DFT results

LDA gives orthorhombic Ni3PdO4 [Fmmm, No. 69] (remark: doubtful: it includes the strain energy of another functional's geometry) an enthalpy of mixing ΔH_mix from the P42/mmc end members PdO and NiO of 9.304 meV/atom.